compound	symmetry	system	theory	remark	result
4H-SiC	P6₃mc	Ti–Ge complex (Ti_Si–Ge_Si), 4H polytype, charge 0, on the Si site with 4 C at 1.89 to 1.90 Å and the Si site with 4 C at 1.88 to 1.89 Å	r2SCAN	such values missed their lab check	initial-state Si 2p core-level binding-energy shift relative to the perfect crystal, averaged over 4 atoms 4.1 Å from the defect center 0.00 eV; initial-state chemical shift of the carbon 1s binding energy for one atom 4.4 Å from the centre of the defect, referenced to the perfect lattice 0.18 eV; initial-state chemical shift of the silicon 2p binding energy for one atom 4.6 Å from the centre of the defect, referenced to the perfect lattice 0.01 eV
amorphous InGaZnO₄ with a low mass density of 5.53 g cm⁻³	-	O atom (bonded to 1 In and 2 Ga; to 1 In, 2 Ga and 1 Zn without the defect; 2.52 Å from the defect) at interstitial H (charge +1; as a hydroxyl; nearest metals In at 2.7 Å, In at 2.8 Å, In at 3.0 Å, Ga at 3.2 Å and Ga at 3.3 Å)	HSE06 on r2SCAN geometries	such values missed their lab check; a learned potential made the glass; includes a lasting rearrangement of the glass	electric quadrupole coupling constant C_Q of the O-17 nucleus 6.32 MHz
cubic Y2O3	Ia-3	Sb on Y's site, on the Y site with 6 O neighbours at a mean 2.28 Å, net spin 1 μB at charge +1 and 0 μB at charge 0	DD-r2SCAN	one charge is never the lowest (negative U); the host also self-traps holes; such values missed their lab check	vertical emission energy for radiative capture of a hole by the defect in charge state 0 1.91 eV; vertical optical transition energy for hole ionization at q = +1 4.91 eV
amorphous Ga-Zn oxide (Ga:Zn = 5:1)	-	O atom (bonded to 3 Ga; 3.12 Å from the defect) at interstitial H (charge +1; as a hydroxyl; nearest metals Ga at 2.3 Å, Ga at 2.4 Å, Ga at 2.7 Å, Ga at 2.9 Å and Ga at 3.0 Å)	HSE06 on r2SCAN geometries	such values missed their lab check; a learned potential made the glass	electric quadrupole coupling constant C_Q of the O-17 nucleus 4.90 MHz
non-crystalline In–Ga–Zn oxide with [In]:[Ga]:[Zn] = 2:1:2	-	In atom (bonded to 5 O; 4.00 Å from the defect) at an O vacancy holding one H (charge +1; as H on metal; the missing O was bonded to 1 In, 1 Ga and 1 Zn; nearest metals Ga at 1.7 Å, In at 2.3 Å, Zn at 2.4 Å, In at 3.3 Å and Zn at 3.3 Å)	r2SCAN	such values missed their lab check, which had only other elements; a learned potential made the glass	¹¹⁵In C_Q 179 MHz; asymmetry parameter of the nuclear quadrupole interaction 0.18
amorphous InGaO_x (In/Ga = 1/5)	-	Ga atom (with a share of the trapped electrons; neighbours O at 1.92, 1.93, 1.97 and 2.11 Å; nearest metal Ga at 2.50 Å; 1.78 Å from the defect) at an O vacancy holding one H (charge -1; as H on metal; the missing O was bonded to 3 Ga; nearest metals Ga at 1.8 Å, Ga at 1.8 Å, Ga at 2.0 Å, Ga at 3.3 Å and Ga at 3.6 Å)	r2SCAN ΔSCF	not checked against measurements; a learned potential made the glass; metals trap two of the electrons, and in HSE06 such forms are almost never as stable as charge +1; without the cell's charged background, about 0.2 eV higher per unit of positive charge	E_B(Ga 2p) − ⟨E_B(Ga 2p, defect-free film)⟩ -0.85 eV
PF adsorbed on Al/Ru-terminated RuAl(110)	-	-	optB88-vdW//rev-vdW-DF2	the same calculation in rev-vdW-DF2 missed its lab check	formation energy referenced to gas-phase HF, PH₃ and H₂ -2.31 eV
superlattice of alternating (110) layers of perovskite SrTiO₃ and CaTiO₃	-	3 and 1 cation planes in turn, stress-free, space group Pnc2	PBEsol	not checked against measurements	theoretical bandgap 2.1 eV
Mn substituting for Al at the coincidence interface of Al₃Sc(111) with N-terminated WC-type TaN(0001)	-	one solute atom per 0.87 nm², matched at 1:4 surface cells, rotated by 0°, TaN strained by -1.6% and -1.6%	RPBE	the same calculation in r2SCAN missed its lab check; an idealized interface, with no sites tried inside the TaN; the conductor would break within itself first; the fracture surfaces are metastable	Δ(2γ_int) per solute atom in the Rice-Wang model, solute on the TaN fracture surface (negative = embrittling) -0.31 eV
hydroxylated α-cristobalite SiO₂(101) (single silanols, 4.9 OH/nm²)	-	surface O atom (bonded to H and Si, and to Hf of the adsorbate; donating an H bond to O; 0.1 Å above the adsorbate-free surface's top heavy atom) beside the adsorbed product of the step O-Hf(NEtMe)3* + O → O-HfO(NEtMe)2* + NEtMe (earlier: Hf(NEtMe)4 binds at O-H and loses NEtMe as HNEtMe), coverage 0.61 per nm²	r2SCAN+rVV10	the product may have lower forms	bond distance R(O–H) 1.00 angstrom; bond distance R(O–Si) 1.65 angstrom; surface–adsorbate O–Hf bond length 2.43 angstrom; H-bond distance between its own H and the accepting O atom 1.73 angstrom
MgZn₃Se₄	P4̄3m	Ba substitutional on Mg, an ordered alloy	r2SCAN	this charge state isn't settled	closest barium–selenium distance, charge state +1 2.95 angstrom; off-center displacement of Ba (charge state +1) 0.45 angstrom; closest barium–selenium distance, charge state 0 2.98 angstrom; off-center displacement of Ba (charge state 0) 0.10 angstrom
protonolysis reaction HfCl₄(g) + CH₃SH(g) → Hf(CH₃S)Cl₃(g) + HCl(g)	-	-	CCSD(T)//ωB97X-D3(BJ)	the same calculation in ωB97M-V missed its lab check on activation energies; the saddle lies below the separated products; its basis overbinds saddles with such heavy atoms, so the barrier is probably too low	activation enthalpy ΔH‡ at 298 K for the singlet pathway from isolated reactants 59.6 kJ/mol